Simulation summary

- a-InGaZnO4, Ga atom (bonded to 5 O; to 4 O without the defect; 2.42 Å from the defect) at interstitial H (charge -1; as a hydroxyl; nearest metals Ga at 2.2 Å, Zn at 2.4 Å, Ga at 2.4 Å, In at 2.9 Å and Ga at 3.0 Å): DFT (r2SCAN) (remark: such values missed their lab check; a learned potential made the glass; metals trap two of the electrons, and in HSE06 such forms are almost never as stable as charge +1; includes a lasting rearrangement of the glass) ⁷¹Ga QCC (C_Q) -8.4 MHz, quadrupolar asymmetry 0.23